Simulation summary

Task: estimate the PBE0-D3(BJ) result for the gas-phase reaction Pd(hfac)2 → Pd(hfac) + hfac (hfac: hexafluoroacetylacetonato) (remark: not checked against measurements; the functionals disagree widely).
Answer: bond dissociation enthalpy at 298 K 339.9 kJ/mol and reaction entropy at 298 K and 1 bar 251 J/(mol K)

Task: estimate the DFT-r2SCAN result for an O atom (bonded to 2 In, 1 Ga and 1 Zn; 3.10 Å from the defect) at an O vacancy holding one H (charge +1; as H on metal; the missing O was bonded to 2 In, 1 Ga and 1 Zn; nearest metals In at 2.1 Å, In at 2.3 Å, Ga at 2.3 Å, Zn at 3.0 Å and Zn at 3.4 Å) in a-InGaZnO (In:Ga:Zn = 2:1:3) (remark: not checked against measurements; a learned potential made the glass; without the cell's charged background, about 0.2 eV higher per unit of positive charge; with the core hole its sign may differ).
Answer: initial-state O 1s binding-energy shift (relative to its element's mean in the defect-free film) -0.02 eV and initial-state O 1s binding-energy shift (relative to the same atom without the defect) 0.01 eV

Q: What does TASK on r²SCAN geometries give for crystalline InGaZnO4 (R3m) containing 7.7×10²⁰ cm⁻³ of substitutional Tl on 6.25% of the In positions (crystal with Ga and Zn in separate layers, periodic array of neutral dopants, at the undoped r2SCAN lattice, no spin-orbit coupling) (remark: not checked against measurements)?
A: The number of free carriers per dopant in the host's bands is 0.00.

Task: estimate the r²SCAN+rVV10 result for a 3-layer stack of WSi2N4 in AbBcBbA CaAbAaC AcCbCcA stacking (sites lettered from the bottom, anions in capitals).
Answer: spacing between the facing atomic planes of layers 1 and 2 (from the bottom) 2.994 Å and spacing between the facing atomic planes of layers 2 and 3 (from the bottom) 2.896 Å

Task: estimate the PBE0-D3(BJ)//ωB97X-D3(BJ) result for gaseous SeBr4 (name: selenium tetrabromide) (remark: not checked against measurements).
Answer: vertical ionization energy 9.40 eV, adiabatic ionization energy (the cation is rearranged) 8.56 eV, vertical electron affinity 2.52 eV, adiabatic electron affinity 3.80 eV and anion vertical detachment energy 4.52 eV

Task: estimate the scalar-relativistic LDA result for an isolated neutral Y–Os atom pair (lowest electronic state found, relative to the separate atoms) (remark: not checked against measurements).
Answer: interaction energy (0.8 Å apart) 610.9 eV, interaction energy (0.9 Å apart) 365.5 eV and interaction energy (1 Å apart) 219.4 eV

Q: What does BEEF-vdW on rev-vdW-DF2 geometries give for an ordered monolayer of the thiol C11H24S (R-SH → RS* + H*, R = undecyl, H* on a surface anion) on bare (101) surface of anatase TiO2 (remark: this kind of calculation missed its lab check; at one density or more, protons moved, so the layer isn't quite the equation's product)?
A: The packing density with the lowest energy per molecule (out of 2.58, 3.45 and 5.17) is 2.58 molecules/nm².

Task: estimate the LAK on r²SCAN geometries result for a Zn atom (bonded to 4 O at 1.94 to 2.00 Å) in amorphous gallium zinc oxide with an atomic Ga:Zn ratio of 1:2 (defect-free, quenched sample 2) (remark: such values missed their lab check; a learned potential made the glass).
Answer: quadrupole coupling C_Q of ⁶⁷Zn 13.3 MHz

Task: estimate the ωB97X-D3(BJ) result for the gas-phase oxidative addition CuCl + CH3OH → CuH(CH3O)Cl (remark: a species has a lower, rearranged form; a species is a high-lying triplet, not what would really form).
Answer: O-H distance (broken bond, in the product) 2.47 Å, O-H Mayer bond order (broken bond, in the product) 0.04, Cu-O distance (new bond in the product) 1.83 Å, Cu-O Mayer bond order (new bond in the product) 0.72, Cu-H distance (new bond in the product) 1.56 Å and Cu-H Mayer bond order (new bond in the product) 0.72

Q: What does scalar-relativistic MP2 give for an isolated neutral S–Nb atom pair (lowest electronic state found, relative to the separate atoms) (remark: not checked against measurements)?
A: The interaction energy (2 Å apart) is -5.471 eV.

Task: estimate the B2GP-PLYP-D3(BJ)//ωB97X-D3(BJ) result for the gas-phase dissociative ionization e⁻ + TiCl2(NH2)2 → TiCl2(NH2) + NH2⁺ + 2 e⁻ (remark: not checked against measurements).
Answer: thermochemical threshold energy at 0 K 14.62 eV

Q: What does DFT-HSE06 give for an As dangling bond (backed by three Ga) near the interface of HfO2 on GaAs(110) (1.1 Å into the GaAs from interface 2, the lower (110) face of GaAs against HfO2) (remark: one site in one model; this method failed its lab check on Si and SiC)?
A: The transition level above valence band of GaAs (0/-1) is 0.12 eV, the transition level below conduction band of GaAs (0/-1) is 1.13 eV, the transition level above valence band of amorphous HfO2 (0/-1) is 3.23 eV and the transition level below conduction band of amorphous HfO2 (0/-1) is 2.32 eV.

Q: What does optB88-vdW//rev-vdW-DF2 give for the surface reaction MoI2_ads → MoI_ads + I_ads on Mo(110) with 6.2 × 10¹⁴ cm⁻² of preadsorbed O (1.12 nm² cell) (remark: this method puts whole depositions too far uphill; the layer rearranges into a higher form than its reference, and a lower one may exist)?
A: The reaction energy (each species adsorbed separately) is 0.33 eV.

Q: What does DFT-PBEsol give for a substitutional Co impurity at the Si site (Co_Si) in PtSi (space group Pnma, No. 62) (remark: the crystal distorts easily, so it may depend on the cell)?
A: The relaxation volume (192-site supercell) is -3.6 Å³, the distance from the defect atom to the nearest Si atom is 2.40 Å, the displacement of the Co defect atom from the center of its site is 0.18 Å, the Bader charge of the Co defect atom is 0.17 e and the local magnetic moment of the Co defect atom along the cell's is 1.23 μB.

Q: What does rev-vdW-DF2 give for CH3C adsorbed on CoAl(110) exposing both Al and Co atoms?
A: The net Bader charge on the adsorbate is -0.72 e, the work function change on adsorption (one adsorbate per 0.91 nm²) is -0.42 eV and the highest harmonic wavenumber of the adsorbate is 2984 cm-1.

Q: What does rev-vdW-DF2 give for C on B's site beside an adatom of H in free-standing monolayer h-BN (remark: the electrons may not be bound; such values missed their lab check)?
A: The transition level above valence band (0/-1) is 5.35 eV and the transition level relative to the vacuum level (0/-1) is -0.62 eV.

Task: estimate the HSE06 on r²SCAN geometries (VASP) result for Te on Si's site at the intrinsic stacking fault on (111) in SiC (space group F-43m, No. 216) (charge 0, relative to its site in the bulk) (remark: not checked against measurements; the charge may not stay on the guest; a lower structure may be missing).
Answer: site energy (0.3 Å from the fault's middle towards the cation face, in hexagonal stacking) 0.844 eV, site energy (2.2 Å from the fault's middle towards the anion face, in hexagonal stacking) 0.374 eV and site energy (4.7 Å from the fault's middle towards the anion face, in cubic stacking) 0.302 eV

Q: What does PBE0-D3(BJ)//ωB97X-D3(BJ) give for the gas-phase dissociative electron attachment e⁻ + Si(CH2tBu)Cl3 → Si(CH2tBu)Cl2⁻ + Cl (remark: not checked against measurements)?
A: The thermochemical threshold energy at 0 K is 2.55 eV.

Q: What does r²SCAN+rVV10 give for the 4-cation-layer free-standing (0001) slab of hexagonal wurtzite ZnO (P63mc) (2×2 cell, with 1 × (O²⁻ added on the positive face and O²⁻ taken off on the negative face) per 36 Å² cell) (remark: not checked against measurements)?
A: The surface energy (mean of both faces) is 1.77 J/m², the energy relative to the bulk wurtzite (P63mc) phase is 500.3 meV per cation and the vacuum level at the polarization's positive face minus that at its negative face is -0.04 eV.

Q: What does optB86b-vdW on r²SCAN geometries give for dissolved Si in TaN (space group P-6m2, No. 187) (rich limits set by the pure elements or spontaneous vacancies, ignoring other compounds) (remark: not checked against measurements)?
A: The equilibrium activation energy of diffusion as an interstitial, from its most stable site (Ta-rich) is 7.83 eV and the equilibrium activation energy of diffusion as an interstitial, from its most stable site (N-rich) is 9.96 eV.

Q: What does LAK on r²SCAN geometries give for an In atom (bonded to 5 O and 1 H; to 6 O without the defect; 2.13 Å from the defect) at an O vacancy holding two H (charge 0; as two H on metals; the missing O was bonded to 4 In; nearest metals In at 2.1 Å, In at 2.2 Å, In at 2.6 Å, In at 2.6 Å and In at 3.5 Å) in amorphous indium gallium oxide with an atomic In:Ga ratio of 2:1 (remark: such values missed their lab check, which had only other elements; a learned potential made the glass)?
A: The quadrupole coupling C_Q of ¹¹⁵In is -129 MHz.

Q: What does PBE0-D3(BJ)//ωB97X-D3(BJ) give for the gas-phase dissociation Si2H5(NiPr2) → SiH3SiHN(CH(CH3)2)2 + H (parent molecule: (diisopropylamino)disilane) (remark: not checked against measurements)?
A: The bond dissociation energy at 0 K is 3.41 eV.

Q: What does HISS give for interstitial H in amorphous In-Ga-Zn-O with an In:Ga:Zn atomic ratio of 3:1:2 (mean over samples, Fermi level at the conduction band minimum, against ½H2) (remark: a learned potential made the glass; the activation energy is too high, to judge by measurements)?
A: The lowest formation energy plus long-range migration barrier (charge +1) is 0.37 eV.

Q: What does ωB97M-V//ωB97X-D3(BJ) give for the gas-phase dissociative electron attachment e⁻ + Nb(NtBu)Cl → Nb(NtBu)⁻ + Cl (remark: not checked against measurements)?
A: The thermochemical threshold energy at 0 K is 3.87 eV.